Compound & Case & Theory & Remark & O 1s BE shift (initial state only) vs. mean O BE of the defect-free film [eV] & Initial-state O 1s core-level binding energy shift relative to the same atom in the defect-free structure [eV] \\
\hline
amorphous In-Ga-Zn-O (In:Ga:Zn = 2:1:1) & O atom (bonded to 1 In and 3 Zn; to 1 In and 4 Zn without the defect; 3.08 Å from the defect) at an O vacancy holding one H (charge -1; as H on metal; the missing O was bonded to 2 In and 1 Ga; nearest metals In at 1.9 Å, Ga at 2.1 Å, In at 2.3 Å, Zn at 2.7 Å and Zn at 3.2 Å) & r²SCAN & not checked against measurements; a learned potential made the glass; it may ionize in a larger cell; metals trap two of the electrons, and in HSE06 such forms are almost never as stable as charge +1; without the cell's charged background, about 0.2 eV higher per unit of positive charge; with the core hole its sign may differ & -0.32 & -0.20 \\